First-principles data

1. SmSrLiS3 in No. 12: DFT-r2SCAN (remark: 4f levels left out) energy above hull 0.0 meV/atom, density 4.04 g/cm³